Calculated properties

* C14 Laves phase KAu2 (P6_3/mmc, No. 194): r2SCAN shear elastic modulus 25 GPa, Young's modulus of elasticity 66 GPa
* cubic Sc2OsZn (Fm-3m, No. 225): r2SCAN+rVV10 formation energy from the elements -0.46 eV atom⁻¹
* Na2MgGeO4 (Pc): at 0 K, r2SCAN maximum rij^S 1.20 pm/V, highest ratio of constant-strain n³r to relative permittivity along the field 0.85 pm/V, clamped n³r along the optimal direction 5.0 pm/V
* monoclinic Ti3W (P2_1/m, No. 11): r2SCAN formation energy from the elements 0.04 eV atom⁻¹
* orthorhombic Hf3PtN (021) surface (Pnma, No. 62): r2SCAN E_surf 2.27 J m⁻²
* rhombohedral Ag3NSeO3 (R3c, No. 161): HSE06 volume per atom 15.7 Å³ per atom
* rhombohedral Sr3Nb2O8 (R-3m, No. 166): a calculation of effective masses (r2SCAN on HSE06's structure, without spin-orbit coupling) absolute CBM offset between spin channels 0.00 eV, energy separation to the next conduction band at the CBM 0.60 eV, minimum splitting between the top two valence bands near the VBM 0.00 eV, mh* along the lightest direction 2.58 mₑ, effective hole mass mh* along the direction of largest mass 4.39 mₑ, splitting between the spin-up and spin-down valence band maxima 0.00 eV
* tetragonal Sr2YTaO6 (I4/m, No. 87): MPB, on r2SCAN with the gap of HSE06 lower wavelength bound of a waveguide's anomalous-dispersion regime 600 nm
* BaY2Si2O7F2 (P-1): AMSET (on r2SCAN's bands) μn (photodiode) 8.0 cm²/(V s), mobility μp of holes in the photodiode material 0.5 cm²/(V s)
* monoclinic SrSiN2 (P2_1/c, No. 14): r2SCAN+rVV10 formation energy from the elements -1.46 eV atom⁻¹
* wurtzite InN (P63mc): r2SCAN magnetic moment 0.00 μ_B/atom
* tetragonal Pb2PtO6 (P4_2/mnm, No. 136): r2SCAN magnetic moment 0.00 μ_B/atom
* Ruddlesden–Popper Sr3Ti2O7 (I4/mmm): r2SCAN, of the electrons alone, at long wavelengths birefringence Δn 0.044, refractive index n 2.214
* rhombohedral InGeSe (R-3m, No. 166): r2SCAN density ρ 5.23 g/cm3, E_compound − E_competing phases 5 meV per atom, atomisation energy per atom 3.38 eV atom⁻¹
* monoclinic NaP2 (C2/m, No. 12): strained cells' levels (r2SCAN, without spin-orbit coupling) hole deformation potential Ξh 1.2 eV
* tetragonal CaRhBi2 (P4/nmm, No. 129): PBEsol volume per atom 24.6 Å³ per atom
* AgBi3S5 (C2/m): r2SCAN+rVV10 bulk modulus 50 GPa
* CuPS (Pnma): r2SCAN+rVV10 (remark: without scattering by electrons) average LTC at 300 K excluding isotope scattering, from r2SCAN Boltzmann transport calculations 11.22 W m-1 K-1
* KGeIO6 (P312): HSE06 formation energy from the elements -1.03 eV atom⁻¹
* monoclinic MgAl6O10 (Cm, No. 8), wavelength: 193, thickness: 2000, diameter: 80, bias: 5, gap: HSE06, bands: semilocal, hole mobility: 3.9: a device simulation on DFT inputs (remark: with an input set by hand) mobility μp of holes in the photodiode material 3.9 cm²/(V s)
* orthorhombic Sc6MgIr5 (123) surface (Immm, No. 71): r2SCAN E_surf 1.72 J m⁻²
* monoclinic Nb2Cr2C3 (31-1) surface (C2/m, No. 12), nonmagnetic calculation: PBEsol work function Φ 4.14 eV
* tetragonal NaCuGe (I4/mmm, No. 139): phonons alone in r2SCAN, at 300 K r2SCAN electron mean free path at 300 K, including any spin-orbit correction 17.4 nm, phonon-limited electrical resistivity at 300 K (r2SCAN, including any spin-orbit correction) 13.20 μΩ·cm
* θ-Al2O3 (C2/m), temperature: 300, grain: 20: Boltzmann equation in r2SCAN orientation-averaged phonon thermal conductivity at 300 K from r²SCAN Boltzmann transport calculations 37.86 W m-1 K-1, lattice contribution to the thermal conductivity along the least conducting axis at 300 K, calculated by solving the BTE with the r²SCAN functional 28.19 W m-1 K-1, κL,max/κL,min at 300 K (r2SCAN, BTE) 1.76, average relative linewidth ⟨Γ/ω⟩ at 300 K from the r2SCAN phonon Boltzmann equation 0.71 %, Wigner coherence term as a fraction of the total lattice thermal conductivity at 300 K (r2SCAN, Boltzmann transport) 1.16 %, r2SCAN orientationally averaged lattice thermal conductivity κ_lat for 20 nm grains at 300 K 12.91 W m-1 K-1; vs experimental value: Al2O3 (alumina): thermal conductivity 36 W/(m K) (ceramic, 300 K)